First-principles data

Calculations on interstitial H at the coincidence interface of B20 CoSi(001) with two sheets of graphene (a single solute atom per 0.77 nm², 4:15 in-plane cell ratio, misoriented by 15°, graphene strained 0.8%/-3%) with rev-vdW-DF2 (remark: not checked against measurements; an idealized interface, with no sites tried inside the graphene; the interface was relaxed in a higher electronic state) yield a segregation energy from an interstitial site in bulk CoSi (negative if bound) (most stable site) of -0.87 eV.